Calculated properties

| compound | theory | remark | result |
|---|---|---|---|
| TeO2 on GaS | r2SCAN+rVV10 with HSE06 band edges | - | conduction band discontinuity ΔE_c (positive if higher in the top layer) 0.588 eV |
| TaN-terminated TaN(0001) (ε-TaN type) with a Fe(110) overlayer | r2SCAN+rVV10 | - | work of separation 3.25 J m-2; effective work of adhesion min(W_sep, 2γ_metal) 3.25 J m-2; Young contact angle θ_Y 82 deg; interface distance d_int 1.82 angstrom |
| Pnma LaYO3(100)/P-4m2 AlInP2(001) [zincblende (100)] | r2SCAN+rVV10 | - | work of separation 0.95 J m-2; minimum interfacial distance 2.13 angstrom; interfacial dipole energy -1.06 eV |
| MgLa on 6H-SiC(000-1) | DFT-r2SCAN | - | interfacial energy 1.08 J m-2 |
| crystalline Mo3TiC4 on top of a-Al2O3 | DFT-r2SCAN | a learned potential made the glass | electrode work function (WF) after interface cleavage 4.074 eV; unrelaxed work of separation 0.867 J m-2 |
| ScAg on AlGaN2(000-1) | r2SCAN with HSE06 band edges | this method failed its lab check | barrier height Φ_Bn 1.31 eV; barrier height Φ_Bp 2.87 eV |
| I-42d CdSiAs2(110)/Fd-3m Ge(110) heterointerface | r2SCAN+rVV10 with HSE06 band edges | not checked against measurements | valence band discontinuity ΔE_v (positive if higher in the film) -0.80 eV; conduction band discontinuity ΔE_c (positive if higher in the film) -0.02 eV |
| crystalline MoRe on top of a-ZrO2, interfacial oxygen 7 nm⁻² | DFT-r2SCAN | a learned potential made the glass | electrode work function (WF) after interface cleavage 5.654 eV; unrelaxed work of separation 2.754 J m-2 |
| Fm-3m SrF2(110) on R3m BaTiO3(11-20) | r2SCAN+rVV10 | - | work of separation 0.89 J m-2; minimum interfacial distance 2.40 angstrom; interfacial dipole energy -1.40 eV |
| InSe/SnS vdW heterojunction | r2SCAN+rVV10 | - | E_bind 15.19 meV Å⁻²; vertical distance between the layers 3.404 angstrom; interface dipole potential step 0.031 eV |
| AlAs/GaP0.6875As0.3125 heterojunction grown on GaAs0.75P0.25(001) | HSE06+SOC | - | conduction band discontinuity ΔE_c (positive if higher in the second layer) 0.233 eV; valence band discontinuity ΔE_v (positive if higher in the first layer) -0.307 eV; computed bandgap of the first layer 1.888 eV; computed bandgap of the second layer 1.814 eV |
| P63/mmc TaS2(0001)/Cmcm ZrSi(001) | r2SCAN+rVV10 | - | work of separation 1.66 J m-2; minimum interfacial distance 2.36 angstrom; Φ(film) − Φ(substrate) 2.48 eV |